Relaxed structures from a DFT study of Zn on Si's site near the interface of pseudomorphic Si0.75Ge0.25 on Si(001)

They can include metastable forms and reference structures, such as a clean host or a free molecule. Learned potentials proposed many of the starting structures, and made any amorphous part.

A periodic cell (Ge60Si419Zn, charge -1, net moment 1 μB), relaxed in HSE06:
480
Lattice="12.174 12.174 0 -12.174 12.174 0 0 0 32.9198" pbc="T T T"
Si -0.611 1.855 0.69
Ge -1.831 5.475 0.712
Si 1.83 6.683 0.707
Si -6.706 7.926 0.703
Si 5.469 7.927 0.704
Ge -3.054 9.135 0.711
Ge 9.12 9.135 0.712
Ge 0.63 10.307 0.687
Si -7.906 11.566 0.712
Si 4.271 11.565 0.712
Si -4.261 12.773 0.683
Si 7.914 12.773 0.684
Si -0.611 14.029 0.689
Si -9.137 15.205 0.709
Si 3.037 15.206 0.708
Si -5.496 16.462 0.687
Si 6.678 16.463 0.686
Ge -1.831 17.647 0.712
Si 1.829 18.857 0.706
Ge 0.629 22.481 0.688
Ge 0.012 0.025 2.085
Si -1.205 3.633 2.103
Si 2.405 4.849 2.058
Si -6.069 6.11 2.051
Si 6.106 6.11 2.052
Si -2.423 7.31 2.119
Si 1.231 8.478 2.107
Si -7.321 9.738 2.083
Si 4.856 9.739 2.085
Si -3.705 10.98 2.083
Si 8.469 10.98 2.085
Ge 0.013 12.2 2.083
Si -8.516 13.388 2.078
Si 3.661 13.39 2.076
Ge -4.865 14.618 2.08
Ge 7.31 14.619 2.079
Si -1.205 15.806 2.104
Si 2.405 17.023 2.058
Si -2.424 19.482 2.118
Si 1.23 20.65 2.106
Ge 4.248 5.497 3.437
Si -4.265 6.711 3.434
Ge 4.248 17.67 3.438
Si -4.263 18.885 3.435
Si -3.01 3.031 3.475
Si 0.602 4.275 3.459
Si -0.593 7.893 3.475
Si -9.135 9.134 3.464
Si 3.039 9.137 3.464
Si -5.508 10.353 3.455
Si 6.669 10.354 3.46
Ge -1.87 11.569 3.493
Ge 10.304 11.568 3.497
Si -10.31 12.783 3.466
Si 1.867 12.785 3.462
Si -6.706 13.969 3.459
Si 5.469 13.972 3.459
Si -3.01 15.203 3.476
Si 0.603 16.449 3.459
Si -0.593 20.065 3.474
Si 3.609 7.32 4.839
Si -4.885 8.518 4.783
Si 7.293 8.517 4.787
Si -1.202 9.709 4.825
Si -9.708 10.972 4.821
Si 2.467 10.977 4.82
Si -6.087 12.174 4.835
Si 6.088 12.179 4.837
Si 3.609 19.493 4.842
Si -1.203 21.878 4.824
Ge 1.208 2.433 4.87
Ge -3.642 4.879 4.853
Si 0.004 6.077 4.855
Si -2.453 13.418 4.893
Si 9.719 13.421 4.893
Ge 1.212 14.607 4.867
Ge -7.306 15.798 4.877
Ge 4.869 15.8 4.879
Ge -3.641 17.053 4.853
Si 0.004 18.251 4.856
Si 1.821 6.682 6.224
Ge -6.695 7.883 6.206
Ge 5.479 7.885 6.205
Ge -3.046 9.081 6.196
Ge 0.619 10.371 6.219
Si -7.914 11.613 6.196
Si 4.26 11.621 6.197
Si -4.287 12.813 6.219
Si 7.886 12.82 6.221
Si 1.821 18.855 6.227
Ge -3.041 21.253 6.204
Ge 0.617 22.536 6.219
Si -0.643 1.824 6.273
Si 3.029 3.048 6.286
Si -1.791 5.464 6.252
Si -0.637 13.997 6.269
Si 3.029 15.224 6.289
Si -5.467 16.425 6.263
Si 6.708 16.426 6.267
Si -1.79 17.638 6.253
Si -0.006 0.02 7.639
Si -1.216 3.65 7.641
Si 2.428 4.878 7.622
Si -2.462 7.25 7.61
Si 1.205 8.501 7.576
Ge -7.293 9.786 7.601
Ge 4.879 9.792 7.595
Ge -3.635 10.976 7.614
Ge 8.542 10.982 7.611
Si 0 12.203 7.646
Si -8.519 13.393 7.615
Si 3.655 13.4 7.623
Si -4.869 14.609 7.615
Si 7.304 14.614 7.625
Si -1.21 15.821 7.634
Si 2.427 17.052 7.628
Si -6.097 18.224 7.624
Si 6.08 18.225 7.629
Si -2.455 19.419 7.621
Si 1.206 20.67 7.586
Si 0.614 4.266 9.001
Si 4.26 5.443 8.989
Si -4.27 6.646 8.979
Ge -0.632 7.923 8.989
Ge 3.002 9.149 8.995
Si -5.463 10.355 9.006
Si 6.71 10.365 8.995
Si -1.797 11.575 9.028
Si 10.375 11.575 9.031
Si -10.345 12.793 8.978
Si 1.833 12.805 8.994
Si -6.697 14.022 8.972
Si 5.476 14.029 8.985
Si -3.041 15.196 8.985
Si 9.127 15.204 9.002
Si 0.611 16.441 9.007
Si 4.26 17.617 8.993
Si -4.275 18.819 8.977
Ge -0.624 20.089 9.009
Ge 3.003 21.317 9.005
Si 1.256 2.44 10.342
Si -3.684 17.003 10.338
Si -3.685 4.842 10.36
Si 0.016 6.089 10.364
Ge 3.651 7.275 10.4
Ge -4.858 8.502 10.381
Ge 7.308 8.512 10.367
Si -1.219 9.763 10.415
Si -9.799 10.988 10.378
Si 2.374 10.988 10.378
Ge -6.058 12.201 10.382
Ge 6.114 12.202 10.384
Si -2.445 13.385 10.37
Si 9.735 13.388 10.376
Si 1.252 14.628 10.363
Si -7.308 15.808 10.369
Si 4.866 15.819 10.386
Si 0.019 18.248 10.393
Ge 3.657 19.44 10.413
Si -1.228 21.933 10.421
Si 3.038 3.05 11.741
Ge -1.845 5.509 11.739
Si -5.48 16.415 11.732
Ge -1.869 17.681 11.74
Ge -0.573 1.801 11.75
Si 1.79 6.679 11.772
Si -6.675 7.871 11.802
Si 5.494 7.869 11.79
Si -3.034 9.159 11.784
Si 9.124 9.156 11.787
Si 0.609 10.339 11.778
Ge -7.957 11.587 11.772
Ge 4.22 11.569 11.774
Si -4.223 12.804 11.796
Si 7.954 12.801 11.793
Ge -0.587 13.972 11.75
Si 3.045 15.23 11.763
Si 6.689 16.429 11.757
Si 1.804 18.846 11.799
Si 0.604 22.517 11.774
Si 2.486 4.886 13.069
Si -2.471 7.337 13.146
Si 1.253 8.526 13.133
Si -4.866 14.622 13.135
Si 7.331 14.63 13.131
Si -6.094 18.211 13.089
Si 1.231 20.697 13.129
Ge -1.184 3.67 13.19
Ge -7.296 9.713 13.188
Ge 4.864 9.697 13.2
Si -3.644 10.968 13.158
Si 8.524 10.97 13.162
Si 0.011 12.135 13.167
Si -8.552 13.43 13.158
Si 3.61 13.416 13.152
Ge -1.227 15.833 13.184
Si 2.446 17.039 13.155
Si 6.098 18.233 13.164
Si -2.511 19.502 13.153
Si 0.015 24.31 13.17
Si -3.066 3.075 14.54
Si 0.72 4.282 14.51
Si -4.261 6.692 14.531
Ge -0.61 7.945 14.515
Si -1.821 11.555 14.524
Si 10.353 11.556 14.52
Si -10.339 12.754 14.521
Si 1.82 12.769 14.526
Ge 5.48 14.004 14.53
Si -3.095 15.248 14.543
Si 0.641 16.443 14.527
Si 4.263 17.652 14.531
Si -4.327 18.854 14.529
Ge -0.638 20.121 14.513
Zn 4.244 5.482 14.601
Si 3.007 9.118 14.595
Si -5.435 10.339 14.56
Si 6.724 10.351 14.556
Ge -6.692 13.994 14.565
Si 3.014 21.279 14.558
Ge 1.266 2.435 15.921
Si -3.65 4.885 15.912
Ge 0.054 6.077 15.934
Si 3.644 7.319 15.93
Si -4.853 8.508 15.908
Si 7.284 8.511 15.911
Si -1.225 9.772 15.928
Si -9.742 10.945 15.905
Si 2.422 10.968 15.902
Si -6.082 12.128 15.924
Si 6.084 12.149 15.928
Ge -2.462 13.395 15.915
Ge 9.727 13.397 15.915
Ge 1.223 14.608 15.925
Si -7.275 15.848 15.94
Si 4.875 15.856 15.925
Si -3.689 17.055 15.919
Ge 0.009 18.253 15.935
Si 3.657 19.468 15.91
Si -1.238 21.947 15.929
Si -0.597 1.838 17.307
Si -1.829 5.467 17.288
Si 1.875 6.739 17.334
Si -6.689 7.916 17.268
Si 5.451 7.937 17.286
Si -3.04 9.127 17.283
Si 9.113 9.124 17.274
Si 0.607 10.363 17.285
Si -7.92 11.553 17.278
Si 4.249 11.556 17.278
Si -4.297 12.764 17.314
Si 7.882 12.769 17.305
Si -0.623 14.006 17.32
Si -9.056 15.216 17.316
Si 3.077 15.231 17.305
Si -5.48 16.413 17.311
Si 6.703 16.449 17.28
Si -1.864 17.639 17.293
Si 1.861 18.878 17.31
Si 0.605 22.533 17.276
Si -6.084 6.095 18.643
Si 6.082 6.096 18.632
Si -2.426 7.303 18.644
Si -7.307 9.733 18.641
Si 3.663 13.389 18.646
Si 7.3 14.615 18.645
Si -2.443 19.48 18.644
Si 1.22 20.708 18.645
Si 0.004 0.003 18.652
Si -1.216 3.656 18.66
Si 2.454 4.873 18.65
Si 1.206 8.541 18.669
Si 4.876 9.75 18.66
Si -3.657 10.944 18.656
Si 8.511 10.945 18.652
Si -0.003 12.176 18.659
Si -8.517 13.376 18.661
Si -4.858 14.606 18.673
Si -1.233 15.831 18.665
Si 2.445 17.046 18.664
Si 0.621 4.268 20.006
Si 4.271 5.484 20.014
Si -4.257 6.701 20.004
Si -0.615 7.922 20.02
Si -9.13 9.134 20.01
Si 3.043 9.143 20.015
Si -5.484 10.341 20.012
Si 6.691 10.357 20.025
Si -1.83 11.56 20.016
Si 10.345 11.562 20.003
Si -10.344 12.775 20.018
Si 1.83 12.788 20.008
Si -6.691 13.993 20.019
Si 5.481 14.003 20.014
Si -3.04 15.205 20.035
Si 9.128 15.216 20.01
Si 0.606 16.44 20.01
Si 4.271 17.658 20.016
Si -4.272 18.874 20.004
Si -0.61 20.087 19.999
Si 1.219 2.437 21.366
Si -3.652 4.872 21.366
Si 0.004 6.09 21.368
Si 3.653 7.31 21.369
Si -4.871 8.52 21.373
Si 7.301 8.523 21.372
Si -1.226 9.74 21.382
Si -9.739 10.953 21.378
Si 2.438 10.965 21.375
Si -6.084 12.169 21.376
Si 6.094 12.184 21.381
Si -2.429 13.383 21.386
Si 9.738 13.388 21.367
Si 1.217 14.612 21.369
Si -7.302 15.827 21.371
Si 4.873 15.829 21.373
Si -3.657 17.048 21.369
Si -0.001 18.266 21.368
Si 3.652 19.482 21.372
Si -1.219 21.911 21.365
Si -0.608 1.827 22.725
Si 3.044 3.046 22.728
Si -1.824 5.479 22.726
Si 1.828 6.7 22.73
Si -6.697 7.913 22.733
Si 5.476 7.915 22.732
Si -3.05 9.132 22.739
Si 9.13 9.131 22.729
Si 0.609 10.352 22.732
Si -7.912 11.565 22.734
Si 4.263 11.573 22.734
Si -4.26 12.777 22.738
Si 7.918 12.786 22.737
Si -0.602 13.997 22.737
Si 3.043 15.222 22.729
Si -5.478 16.434 22.733
Si 6.699 16.436 22.732
Si -1.828 17.654 22.727
Si 1.824 18.872 22.73
Si 0.605 22.518 22.731
Si -0.001 0.001 24.087
Si -1.218 3.652 24.087
Si 2.434 4.872 24.088
Si -6.087 6.087 24.091
Si 6.086 6.088 24.09
Si -2.435 7.302 24.09
Si 1.217 8.525 24.09
Si -7.304 9.74 24.092
Si 4.871 9.743 24.09
Si -3.655 10.956 24.102
Si 8.524 10.957 24.092
Si 0.003 12.174 24.098
Si -8.523 13.394 24.088
Si 3.652 13.397 24.092
Si -4.869 14.608 24.091
Si 7.309 14.612 24.093
Si -1.218 15.828 24.088
Si 2.433 17.046 24.089
Si -2.435 19.479 24.089
Si 1.214 20.695 24.092
Si 0.608 4.263 25.448
Si 4.26 5.479 25.448
Si -0.609 7.914 25.45
Si -9.132 9.132 25.449
Si 3.044 9.134 25.448
Si -10.349 12.786 25.447
Si -6.697 14 25.448
Si 5.48 14.002 25.449
Si -3.043 15.216 25.45
Si 0.607 16.438 25.45
Si 4.26 17.653 25.448
Si -4.26 18.868 25.449
Si -3.041 3.045 25.452
Si -4.26 6.694 25.451
Si -5.482 10.347 25.456
Si 6.696 10.348 25.45
Si -1.825 11.567 25.456
Si 10.349 11.567 25.452
Si 1.828 12.786 25.454
Si -0.611 20.086 25.452
Si 1.217 2.438 26.808
Si -3.654 4.867 26.812
Si -0.002 6.088 26.81
Si 3.651 7.306 26.804
Si -4.868 8.52 26.81
Si 7.306 8.521 26.808
Si -1.217 9.739 26.812
Si -9.74 10.96 26.807
Si 2.437 10.96 26.81
Si -6.092 12.175 26.811
Si 6.086 12.175 26.809
Si -2.435 13.393 26.815
Si 9.74 13.393 26.814
Si 1.217 14.613 26.811
Si -7.306 15.826 26.806
Si 4.869 15.827 26.808
Si -3.655 17.04 26.809
Si -0.002 18.261 26.812
Si 3.651 19.479 26.805
Si -1.217 21.914 26.811
Si -0.607 1.831 28.172
Si 3.044 3.046 28.168
Si -1.828 5.476 28.17
Si 1.827 6.699 28.166
Si -6.696 7.909 28.164
Si 5.479 7.91 28.162
Si -3.044 9.133 28.171
Si 9.13 9.133 28.17
Si 0.612 10.35 28.168
Si -7.917 11.568 28.172
Si 4.261 11.567 28.172
Si -4.266 12.783 28.17
Si 7.909 12.783 28.169
Si -0.607 14.005 28.174
Si 3.045 15.22 28.169
Si -5.483 16.432 28.169
Si 6.692 16.432 28.171
Si -1.83 17.648 28.169
Si 1.827 18.872 28.167
Si 0.611 22.524 28.167
Si -1.218 3.654 29.537
Si 2.436 4.874 29.526
Si 6.078 6.084 29.526
Si -2.44 7.301 29.525
Si 1.222 8.525 29.527
Si -7.303 9.735 29.52
Si 4.873 9.735 29.521
Si -3.654 10.96 29.531
Si 8.521 10.96 29.53
Si -12.169 12.176 29.526
Si 0.005 12.176 29.527
Si -8.524 13.396 29.532
Si 3.652 13.396 29.532
Si -4.877 14.606 29.532
Si 7.298 14.606 29.532
Si -1.219 15.828 29.538
Si 2.437 17.048 29.527
Si 6.078 18.258 29.527
Si -2.441 19.475 29.524
Si 1.221 20.699 29.527
Si 0.616 4.265 30.89
Si 4.255 5.48 30.896
Si -4.272 6.697 30.881
Si -0.61 7.908 30.875
Si -9.12 9.125 30.887
Si 3.055 9.125 30.887
Si -5.484 10.35 30.886
Si 6.691 10.349 30.886
Si -1.823 11.574 30.883
Si 10.351 11.574 30.883
Si -10.347 12.784 30.892
Si 1.829 12.784 30.892
Si -6.701 14.002 30.9
Si 5.474 14.001 30.9
Si -3.051 15.213 30.89
Si 9.124 15.214 30.891
Si 0.616 16.439 30.889
Si 4.255 17.654 30.896
Si -4.273 18.87 30.881
Si -0.611 20.082 30.875
Si -3.68 4.867 32.234
Si 0.02 6.098 32.242
Si -4.901 8.515 32.238
Si 7.274 8.515 32.239
Si -1.221 9.735 32.216
Si -9.7 10.961 32.236
Si 2.476 10.96 32.236
Si -3.681 17.04 32.234
Si 0.019 18.272 32.242
Si -1.221 21.909 32.216
Si 1.219 2.438 32.252
Si 3.649 7.304 32.265
Si -6.089 12.171 32.255
Si 6.086 12.171 32.255
Si -2.432 13.392 32.256
Si 9.742 13.392 32.256
Si 1.22 14.612 32.251
Si -7.319 15.828 32.262
Si 4.855 15.828 32.261
Si 3.649 19.478 32.264

A periodic cell (Ge60Si419Zn, charge -2), relaxed in HSE06:
480
Lattice="12.174 12.174 0 -12.174 12.174 0 0 0 32.9198" pbc="T T T"
Si -0.61 1.856 0.691
Ge -1.83 5.476 0.713
Si 1.83 6.684 0.708
Si -6.706 7.927 0.704
Si 5.469 7.926 0.706
Ge -3.054 9.136 0.712
Ge 9.12 9.135 0.713
Ge 0.63 10.307 0.69
Si -7.906 11.567 0.713
Si 4.271 11.564 0.713
Si -4.26 12.774 0.685
Si 7.914 12.773 0.684
Si -0.611 14.028 0.691
Si -9.137 15.206 0.71
Si 3.038 15.205 0.708
Si -5.496 16.462 0.688
Si 6.679 16.462 0.686
Ge -1.832 17.647 0.713
Si 1.83 18.857 0.706
Ge 0.63 22.482 0.689
Ge 0.013 0.026 2.087
Si -1.203 3.635 2.104
Si 2.406 4.85 2.061
Si -6.068 6.111 2.051
Si 6.106 6.11 2.055
Si -2.422 7.311 2.12
Si 1.232 8.478 2.109
Si -7.32 9.74 2.084
Si 4.856 9.738 2.087
Si -3.704 10.98 2.087
Si 8.469 10.98 2.087
Ge 0.013 12.2 2.087
Si -8.515 13.39 2.08
Si 3.661 13.388 2.077
Ge -4.864 14.618 2.083
Ge 7.31 14.618 2.08
Si -1.205 15.805 2.105
Si 2.406 17.023 2.058
Si -2.424 19.482 2.119
Si 1.231 20.651 2.107
Ge 4.248 5.497 3.442
Si -4.264 6.712 3.435
Ge 4.248 17.671 3.438
Si -4.264 18.885 3.438
Si -3.009 3.033 3.474
Si 0.603 4.276 3.462
Si -0.592 7.893 3.479
Si -9.135 9.137 3.465
Si 3.04 9.135 3.468
Si -5.508 10.356 3.458
Si 6.669 10.353 3.462
Ge -1.869 11.569 3.499
Ge 10.304 11.569 3.498
Si -10.309 12.786 3.469
Si 1.868 12.783 3.465
Si -6.706 13.972 3.464
Si 5.469 13.97 3.461
Si -3.01 15.204 3.479
Si 0.604 16.448 3.459
Si -0.593 20.065 3.473
Si 3.61 7.32 4.846
Si -4.884 8.52 4.784
Si 7.293 8.516 4.791
Si -1.2 9.709 4.831
Si -9.706 10.975 4.825
Si 2.467 10.975 4.825
Si -6.086 12.177 4.84
Si 6.087 12.177 4.84
Si 3.61 19.494 4.841
Si -1.202 21.878 4.824
Ge 1.211 2.436 4.874
Ge -3.641 4.88 4.854
Si 0.006 6.078 4.86
Si -2.455 13.419 4.898
Si 9.721 13.424 4.892
Ge 1.213 14.606 4.868
Ge -7.305 15.8 4.883
Ge 4.869 15.799 4.879
Ge -3.642 17.053 4.858
Si 0.006 18.25 4.856
Si 1.823 6.681 6.231
Ge -6.695 7.886 6.207
Ge 5.48 7.883 6.212
Ge -3.046 9.082 6.199
Ge 0.622 10.366 6.228
Si -7.913 11.62 6.203
Si 4.261 11.615 6.204
Si -4.289 12.818 6.227
Si 7.888 12.822 6.219
Si 1.822 18.856 6.226
Ge -3.039 21.252 6.204
Ge 0.617 22.537 6.218
Si -0.642 1.826 6.274
Si 3.03 3.052 6.294
Si -1.791 5.464 6.255
Si -0.635 13.996 6.27
Si 3.03 15.222 6.29
Si -5.466 16.429 6.272
Si 6.708 16.427 6.267
Si -1.787 17.639 6.254
Si -0.003 0.022 7.637
Si -1.215 3.652 7.644
Si 2.43 4.879 7.634
Si -2.461 7.251 7.612
Si 1.21 8.497 7.59
Ge -7.292 9.79 7.604
Ge 4.877 9.787 7.607
Ge -3.634 10.978 7.619
Ge 8.543 10.985 7.606
Si 0 12.202 7.649
Si -8.515 13.4 7.626
Si 3.655 13.397 7.624
Si -4.871 14.614 7.627
Si 7.303 14.614 7.625
Si -1.207 15.82 7.634
Si 2.429 17.051 7.627
Si -6.096 18.225 7.636
Si 6.079 18.226 7.627
Si -2.454 19.419 7.622
Si 1.208 20.671 7.585
Si 0.612 4.265 9.008
Si 4.261 5.444 9.005
Si -4.272 6.646 8.977
Ge -0.632 7.916 8.995
Ge 3.009 9.129 9.019
Si -5.463 10.36 9.01
Si 6.719 10.365 8.993
Si -1.797 11.576 9.034
Si 10.377 11.576 9.027
Si -10.347 12.798 8.979
Si 1.834 12.801 8.997
Si -6.7 14.041 8.993
Si 5.476 14.027 8.986
Si -3.036 15.203 8.988
Si 9.125 15.203 9.001
Si 0.615 16.441 9.005
Si 4.261 17.617 8.991
Si -4.268 18.823 8.982
Ge -0.62 20.09 9.008
Ge 3.005 21.32 9.006
Si 1.258 2.439 10.349
Si -3.684 17.003 10.344
Si -3.689 4.843 10.359
Si 0.021 6.088 10.377
Ge 3.661 7.26 10.441
Ge -4.855 8.504 10.381
Ge 7.309 8.518 10.369
Si -1.217 9.761 10.417
Si -9.794 10.993 10.378
Si 2.375 10.982 10.381
Ge -6.056 12.208 10.386
Ge 6.111 12.197 10.383
Si -2.446 13.389 10.372
Si 9.732 13.385 10.374
Si 1.251 14.626 10.363
Si -7.308 15.823 10.406
Si 4.863 15.818 10.385
Si 0.025 18.249 10.391
Ge 3.662 19.442 10.412
Si -1.221 21.939 10.418
Ge -0.582 1.802 11.748
Ge -1.851 5.502 11.739
Ge -1.862 17.689 11.737
Si 3.016 3.07 11.76
Si 1.791 6.641 11.799
Si 5.533 7.848 11.805
Si -6.672 7.873 11.802
Si -3.033 9.16 11.787
Si 9.136 9.159 11.781
Si 0.612 10.33 11.783
Ge -7.955 11.595 11.776
Ge 4.221 11.56 11.778
Si -4.224 12.815 11.802
Si 7.949 12.798 11.791
Ge -0.587 13.972 11.753
Si 3.042 15.228 11.764
Si 6.684 16.427 11.756
Si -5.471 16.458 11.754
Si 1.81 18.849 11.797
Si 0.611 22.522 11.773
Si 2.455 4.864 13.147
Si -2.471 7.335 13.146
Si 1.258 8.511 13.132
Si 3.6 13.409 13.149
Si -4.872 14.641 13.132
Si 7.306 14.62 13.13
Si 1.255 20.707 13.127
Ge -1.234 3.652 13.195
Ge -7.285 9.719 13.187
Ge 4.87 9.681 13.195
Si -3.642 10.973 13.157
Si 8.525 10.967 13.159
Si 0.008 12.13 13.166
Si -8.556 13.44 13.156
Ge -1.228 15.837 13.182
Si 2.446 17.039 13.154
Si -6.08 18.225 13.163
Si 6.097 18.233 13.163
Si -2.465 19.52 13.155
Si 0.014 24.312 13.169
Si 0.656 4.257 14.487
Zn 4.26 5.483 14.525
Si -4.262 6.691 14.53
Ge -0.609 7.939 14.516
Si -1.821 11.556 14.525
Si 10.353 11.556 14.518
Si -10.34 12.758 14.522
Si 1.815 12.761 14.526
Ge 5.463 13.996 14.53
Si 9.072 15.236 14.539
Si -3.097 15.255 14.543
Si 0.64 16.444 14.526
Si 4.263 17.651 14.53
Si -4.271 18.876 14.499
Ge -0.605 20.134 14.508
Si 3.015 9.101 14.595
Si -5.43 10.345 14.561
Si 6.726 10.347 14.554
Ge -6.699 14.012 14.566
Si 3.03 21.286 14.557
Ge 1.248 2.438 15.919
Si -3.658 4.881 15.912
Ge 0.046 6.061 15.928
Si 3.659 7.288 15.912
Si -4.853 8.509 15.905
Si 7.299 8.505 15.903
Si -1.225 9.768 15.925
Si -9.74 10.949 15.903
Si 2.423 10.957 15.895
Si -6.084 12.139 15.917
Si 6.081 12.143 15.925
Ge -2.463 13.4 15.91
Ge 9.719 13.393 15.915
Ge 1.221 14.606 15.921
Si -7.306 15.874 15.925
Si 4.87 15.854 15.924
Si -3.686 17.072 15.909
Ge 0.012 18.257 15.933
Si 3.659 19.469 15.909
Si -1.231 21.949 15.929
Si -0.604 1.833 17.307
Si -1.834 5.465 17.286
Si 1.881 6.731 17.312
Si -6.688 7.916 17.267
Si 5.453 7.933 17.267
Si -3.04 9.127 17.281
Si 9.117 9.126 17.27
Si 0.608 10.358 17.281
Si -7.918 11.557 17.275
Si 4.246 11.551 17.275
Si -4.3 12.768 17.31
Si 7.877 12.765 17.305
Si -0.624 14.005 17.318
Si -9.062 15.213 17.306
Si 3.074 15.229 17.303
Si -5.492 16.42 17.284
Si 6.698 16.448 17.28
Si -1.864 17.639 17.289
Si 1.863 18.877 17.309
Si 0.608 22.536 17.276
Si 2.449 4.87 18.642
Si -6.087 6.095 18.643
Si 6.083 6.097 18.621
Si -2.431 7.3 18.642
Si -7.308 9.735 18.637
Si 4.879 9.741 18.65
Si 3.662 13.385 18.642
Si 7.298 14.613 18.644
Si -2.441 19.48 18.641
Si 1.221 20.708 18.643
Si 0.001 0.002 18.654
Si -1.222 3.653 18.658
Si 1.207 8.529 18.655
Si -3.659 10.947 18.651
Si 8.511 10.943 18.652
Si -0.003 12.172 18.653
Si -8.525 13.378 18.656
Si -4.863 14.618 18.657
Si -1.232 15.832 18.662
Si 2.445 17.045 18.663
Si 0.619 4.267 20.001
Si 4.269 5.483 20.003
Si -4.26 6.701 20.004
Si -0.614 7.92 20.014
Si -9.13 9.134 20.008
Si 3.043 9.138 20.003
Si -5.485 10.342 20.009
Si 6.689 10.354 20.021
Si -1.831 11.56 20.012
Si 10.343 11.56 20.004
Si -10.346 12.774 20.017
Si 1.829 12.786 20.005
Si -6.694 13.997 20.008
Si 5.479 14.001 20.011
Si -3.045 15.206 20.026
Si 9.125 15.214 20.01
Si 0.606 16.439 20.009
Si 4.269 17.657 20.016
Si -4.274 18.873 19.997
Si -0.61 20.087 19.997
Si 1.217 2.437 21.363
Si -3.655 4.871 21.366
Si 0.002 6.088 21.364
Si 3.652 7.307 21.362
Si -4.873 8.52 21.371
Si 7.301 8.521 21.368
Si -1.226 9.738 21.376
Si -9.741 10.953 21.377
Si 2.438 10.96 21.367
Si -6.086 12.174 21.368
Si 6.093 12.181 21.378
Si -2.431 13.384 21.379
Si 9.737 13.387 21.367
Si 1.217 14.61 21.366
Si -7.303 15.829 21.363
Si 4.872 15.827 21.372
Si -3.658 17.048 21.363
Si -0.001 18.266 21.367
Si 3.65 19.482 21.37
Si -1.22 21.91 21.365
Si -0.608 1.827 22.724
Si 3.043 3.047 22.723
Si -1.825 5.479 22.724
Si 1.827 6.699 22.724
Si -6.698 7.914 22.732
Si 5.474 7.914 22.727
Si -3.05 9.132 22.736
Si 9.128 9.129 22.727
Si 0.608 10.35 22.727
Si -7.912 11.567 22.73
Si 4.261 11.57 22.73
Si -4.261 12.777 22.732
Si 7.917 12.785 22.736
Si -0.604 13.997 22.733
Si 3.042 15.22 22.728
Si -5.48 16.434 22.727
Si 6.698 16.436 22.731
Si -1.83 17.653 22.724
Si 1.824 18.872 22.729
Si 0.604 22.517 22.731
Si -0.002 0.001 24.086
Si -1.218 3.652 24.086
Si 2.433 4.872 24.084
Si -6.088 6.087 24.09
Si 6.085 6.087 24.086
Si -2.436 7.302 24.088
Si 1.217 8.523 24.086
Si -7.305 9.741 24.09
Si 4.87 9.741 24.086
Si -3.656 10.957 24.097
Si 8.523 10.955 24.091
Si 0.002 12.173 24.093
Si -8.524 13.395 24.085
Si 3.652 13.395 24.089
Si -4.87 14.608 24.086
Si 7.308 14.611 24.093
Si -1.218 15.827 24.086
Si 2.432 17.045 24.088
Si -2.436 19.477 24.087
Si 1.213 20.695 24.092
Si 0.608 4.264 25.446
Si 4.259 5.478 25.445
Si -4.26 6.694 25.45
Si -0.61 7.914 25.447
Si -9.133 9.133 25.448
Si 3.043 9.134 25.445
Si 6.695 10.347 25.448
Si -10.35 12.786 25.446
Si -6.697 14 25.445
Si 5.479 14.001 25.448
Si -3.044 15.215 25.447
Si 0.606 16.437 25.448
Si 4.259 17.652 25.448
Si -4.262 18.867 25.447
Si -3.041 3.044 25.451
Si -5.482 10.347 25.454
Si -1.826 11.566 25.452
Si 10.348 11.567 25.451
Si 1.827 12.785 25.451
Si -0.613 20.085 25.451
Si 1.216 2.438 26.807
Si -3.654 4.867 26.811
Si -0.002 6.088 26.808
Si 3.651 7.306 26.802
Si -4.869 8.52 26.809
Si 7.306 8.52 26.806
Si -1.217 9.739 26.81
Si -9.74 10.961 26.806
Si 2.437 10.959 26.808
Si -6.092 12.175 26.809
Si 6.085 12.174 26.808
Si -2.435 13.393 26.813
Si 9.739 13.393 26.813
Si 1.217 14.612 26.81
Si -7.306 15.826 26.804
Si 4.869 15.826 26.807
Si -3.656 17.04 26.808
Si -0.003 18.26 26.812
Si 3.65 19.48 26.805
Si -1.218 21.914 26.81
Si -0.607 1.831 28.172
Si 3.045 3.046 28.167
Si -1.828 5.476 28.169
Si 1.827 6.699 28.165
Si -6.696 7.91 28.163
Si 5.478 7.909 28.161
Si -3.044 9.133 28.17
Si 9.129 9.132 28.169
Si 0.611 10.349 28.167
Si -7.917 11.568 28.171
Si 4.26 11.566 28.171
Si -4.266 12.783 28.168
Si 7.909 12.783 28.169
Si -0.608 14.004 28.172
Si 3.045 15.22 28.169
Si -5.483 16.431 28.168
Si 6.692 16.432 28.17
Si -1.831 17.647 28.169
Si 1.826 18.872 28.167
Si 0.61 22.524 28.167
Si 0.005 0.002 29.526
Si -1.218 3.654 29.537
Si 2.437 4.874 29.525
Si 6.078 6.083 29.525
Si -2.44 7.301 29.525
Si 1.222 8.525 29.527
Si -7.303 9.736 29.52
Si 4.873 9.734 29.52
Si -3.654 10.96 29.53
Si 8.52 10.959 29.53
Si 0.005 12.176 29.526
Si -8.523 13.396 29.532
Si 3.652 13.395 29.532
Si -4.877 14.606 29.531
Si 7.298 14.605 29.532
Si -1.219 15.827 29.538
Si 2.436 17.047 29.526
Si 6.078 18.258 29.526
Si -2.442 19.474 29.524
Si 1.221 20.699 29.527
Si 0.616 4.266 30.89
Si 4.255 5.48 30.897
Si -4.272 6.697 30.881
Si -0.61 7.909 30.875
Si -9.12 9.126 30.887
Si 3.055 9.125 30.887
Si 6.691 10.349 30.886
Si -5.484 10.35 30.886
Si -1.823 11.574 30.884
Si 10.351 11.574 30.883
Si -10.347 12.785 30.892
Si 1.828 12.783 30.892
Si -6.701 14.002 30.9
Si 5.474 14.001 30.9
Si -3.052 15.213 30.891
Si 9.124 15.214 30.891
Si 0.616 16.439 30.89
Si 4.255 17.654 30.896
Si -4.273 18.87 30.881
Si -0.611 20.082 30.875
Si -3.68 4.867 32.235
Si 0.02 6.099 32.243
Si -4.9 8.515 32.239
Si 7.273 8.514 32.24
Si -1.221 9.735 32.217
Si -9.7 10.961 32.237
Si 2.475 10.96 32.238
Si -3.681 17.04 32.235
Si 0.019 18.272 32.243
Si -1.221 21.909 32.217
Si 1.22 2.439 32.253
Si 3.65 7.304 32.265
Si -6.089 12.171 32.256
Si 6.086 12.17 32.255
Si -2.432 13.392 32.257
Si 9.743 13.393 32.257
Si 1.22 14.611 32.252
Si -7.319 15.828 32.263
Si 4.856 15.828 32.261
Si 3.649 19.478 32.264
